Task: estimate the r2SCAN with spin–orbit coupling result for beta-Sr₂GeN₂ (r²SCAN geometry, a < b < c setting) (remark: its Fermi surface is small, so slight doping could change this greatly).
Answer: ballistic conductance per unit area across the (111) plane 0.0304 ×10¹⁵ S/m²

Q: What does DD-PBE0 on r2SCAN+rVV10 geometries give for the perovskite phase of SrZrO₃ ((111)-oriented film under -2% biaxial strain, space group P21/c) (remark: not checked against measurements)?
A: The calculated VBM–CBM gap is 5.8 eV.

Q: What does transition-state theory on r2SCAN+rVV10 give for bis(ethylcyclopentadienyl)ruthenium adsorbed on a full inhibitor layer of pyrrole (bound by pyrrole → C4H4N* + ½ H2; 4.0 per nm²) on clean (111) surface of copper (10 Pa gas pressure, 1.48 nm² cell) (remark: not checked against measurements; with estimated vibrations)?
A: The log10 of the fractional coverage of physisorbed or chemisorbed intact molecules in equilibrium with the gas at 250 °C, not counting reactions is -5.4.

Q: What does PBEsol ΔSCF on r2SCAN+rVV10 geometries give for a C atom (bonded to H and 2 C, and to Si of the surface) of intact adsorbed acetylacetone (enol) on bare CoSi2(111), ending in a Si-Co-Si trilayer (coverage 0.91 per nm²) (remark: its lab check passed, but had no case like this)?
A: The binding energy of the C 1s photoemission line (zero at the Fermi level, calibrated using one measured line) is 284.56 eV.